Calculated properties

[hybrid DFT (HSE06)] monoclinic Ba7 O1 Sb4(0 1 0) surface (C2/m, no. 12), thickness t = 8.5 Å: theoretical smallest direct gap = 0.961 eV
[rVV10] PtTeSe4 (P-1), sheet, 2 layers: theoretical smallest direct gap = 0.527 eV
[DFT (LDA)] NaLaSe2 (R-3m), (10-10) surface, 12.5 Å film: theoretical smallest direct gap = 1.689 eV
[hybrid DFT (HSE06)] orthorhombic O1 S2 Sb2(1 1 0) surface (Cmc21, no. 36), thickness t = 3.7 Å: theoretical smallest direct gap = 2.462 eV
[DFT (r2SCAN)] MgHgTe2 (Pmn21), (100) surface, 11.5 Å film: theoretical smallest direct gap = 1.640 eV
[DFT (LDA)] rhombohedral Al1 As4 B1 Ga2(11-20) surface (R3m, no. 160), thickness t = 5.8 Å: theoretical smallest direct gap = 0.202 eV
[hybrid DFT (HSE06)] 2H-CuAlO2(10-10) surface, thickness t = 7.4 Å: theoretical smallest direct gap = 3.762 eV
[rev-vdW-DF2] orthorhombic ordered GeSe0.5Te0.5 (Pmc21, no. 26): theoretical smallest direct gap = 0.465 eV
[HISS] rhombohedral F3 Ga1(10-10) surface (R-3c, no. 167), thickness t = 5.8 Å: theoretical smallest direct gap = 7.851 eV; vs observed: bulk F3 Ga1 (rhombohedral, R-3c): band gap 9.6 eV
[HSE03] orthorhombic Cd1 Hg1 Se5 Zn3 (Imm2, no. 44): theoretical smallest direct gap = 1.354 eV
[hybrid DFT (HSE06)] As1 Rh1 Te1, (001)-oriented slab, around 12 angstroms thick, outermost arsenic swapped out for bismuth: theoretical smallest direct gap = 0.592 eV
[hybrid DFT (HSE06)] monoclinic Bi1 O6 Pb2 Sc1 (P21/c, no. 14): theoretical smallest direct gap = 2.705 eV